Computed values

r²SCAN gives hexagonal Fe2OS (space group P-6m2, hexagonal) (pressure: 10 GPa) a density of states within about 0.2 eV of the Fermi energy of 0.731 states/eV per atom, a spin polarization P close to the Fermi level of -24.02 % and a largest atomic spin magnetic moment of 2.436 μB.
Experimentally, Rh (Fm-3m) has a shear modulus of 149 GPa, a Young's modulus of 386 GPa (fcc), a C11 of 413 GPa (single crystal) and a C12 of 194 GPa (single crystal). LAK predicts that fcc rhodium has a density of states within about 0.2 eV of the Fermi energy of 1.380 states/eV per atom, an average electron speed at the Fermi level of 5.897 10⁵ m/s, a Hill shear modulus of 133.8 GPa, a Young's modulus (Voigt–Reuss–Hill average) of 334.6 GPa, a c11 of 358.6 GPa and a c12 of 156.2 GPa.
SCAN gives hexagonal ordered NbSe0.5S0.5 (space group P-6m2, hexagonal) a density of states within about 0.2 eV of the Fermi energy of 0.689 states/eV per atom and an average electron speed at the Fermi level of 4.955 10⁵ m/s.
PBEsol predicts that Li2InCd (space group Fm-3m) (at 2 GPa) has a density of states within about 0.2 eV of the Fermi energy of 0.267 states/eV per atom, a Hill shear modulus of 27.11 GPa, a Young's modulus (Voigt–Reuss–Hill average) of 68.03 GPa, a c11 of 60.85 GPa, a c12 of 38.92 GPa and a c44 of 48.88 GPa.